First-principles data

According to transition-state theory on r²SCAN+rVV10 (no better than guessing on published processes), the initial uptake of Mo(C6H6)2 with no inhibitor on TiN(111), with a full layer of O in the places of the next N, and H on one O in three versus amorphous SiO2 with 4.1 OH per nm² (precursor at 10 Pa) (remark: this method missed its lab check on sticking probabilities; first steps on ideal surfaces, not a film's selectivity; one patch of a glass that a learned potential made; the limits are for a further step that takes 1 s or no time; the slab has a lower form; this approach missed its lab check on selectivity; uptake on SiO2 may be too low; uptake on oxidised TiN may be too low) has a lower limit of log10 of the uptake rate on oxidised TiN over that on SiO2 (150 °C) of -9.0, a lower limit of log10 of the uptake rate on oxidised TiN over that on SiO2 (250 °C) of -7.0, a lower limit of log10 of the uptake rate on oxidised TiN over that on SiO2 (350 °C) of -5.7, a upper limit of log10 of the uptake rate on oxidised TiN over that on SiO2 (150 °C) of -6.0, a upper limit of log10 of the uptake rate on oxidised TiN over that on SiO2 (250 °C) of -2.0 and a upper limit of log10 of the uptake rate on oxidised TiN over that on SiO2 (350 °C) of 0.7.